Crystal; System; Functional; Remark; H binding energy, positive when bound, referenced to 2 separate H_i 4.6 Å into a-ZrO₂, EF at the VBM of a-ZrO₂ [eV]; Dissociation energy into 2 separate interstitial H atoms 4.6 Å into amorphous ZrO₂ (positive if bound), Fermi level at midgap in amorphous ZrO₂ [eV]
an O vacancy with added 2 H near the interface of amorphous ZrO2 on amorphous SiO2; 1.2 Å into the amorphous ZrO2 from interface 1; r2SCAN; "one site in one model; the defect moves or rebonds away from this site; a lower structure may be missing; the passivant doesn't stay bonded at the defect; a nearby site is lower; a lower state of another sort isn't counted; not checked against measurements"; -2.19; -2.19